Calculated properties

compound & space group & functional & remark & E_form [eV/atom] \\
\hline
orthorhombic Au-In-Sn compound Au₄InSn₃ & Pmm2 & HSE06 & - & -0.16 \\
rhombohedral BeZn₃Se₃Te & R3m & AM05 & doubtful: it includes the strain energy of another functional's geometry & -0.54 \\